When the La-Mg-Ga compound LaMg5Ga2 [Amm2] is calculated with r²SCAN+rVV10, the formation energy is -0.2 eV per atom.

We ran DFT (PBEsol) on Zr3SiO [Cmcm] and found that its magnetic moment is 0.0 μB per atom.